Calculations on an O atom (neighbours Zn at 1.82 Å (which has 3 O), In at 2.10 Å (5 O), In at 2.23 Å (5 O); 3.91 Å from the defect) at an O vacancy (charge 0; the missing O was bonded to 3 In and 1 Ga; nearest metals In at 2.0 Å, Ga at 2.0 Å, In at 2.2 Å, In at 2.5 Å and Zn at 3.5 Å) in low-density amorphous InGaZnO₄ (4.75 g/cm³) with HSE06 ΔSCF on r2SCAN geometries (remark: not checked against measurements; a learned potential made the glass) yield a ΔEB(O 1s) with respect to the pristine-film O average of -1.06 eV.